Computed values

Q: What does r2SCAN+rVV10 give for the etch step H2O2(g) → H2O (near the surface, with no covalent bond to it) + O (on a further Si and a further H), with the surface's Si-H parted (the first reaction of H2O2 near the Si-Si back bond of (*Si)Si(OH)3; once the site has reacted with 2 H2O) on (111) surface of silicon with every outermost atom terminated by a single hydrogen atom (in-plane cell area of 1.15 nm²)?
A: The change in surface-normal dipole per cell at the TS vs. the pre-reaction surface (outward positive) is -0.22 e Å, the Hirshfeld charge on the reacting Si atom at the transition state is 0.42 e and the shift in the cell's outward dipole moment in the adsorbed-product state, referenced to the surface before the step is -0.03 e Å.

Task: estimate the r2SCAN+rVV10 result for the etch step (*CH2)(*O)2SiF + HF(g) + NH3(g) → (*CH2)(*O)SiF2 + *OH + NH3(g) (HF breaking the Si-O back bond, with NH3 as the proton's relay; CH2 in place of one of the site's O neighbours) on α-cristobalite SiO2(101) with 4.9 single silanols per nm² (1.63 nm² cell).
Answer: dipole moment change Δμz per cell (z pointing out of the surface, after minus before the step, any volatile product removed) 0.08 e Å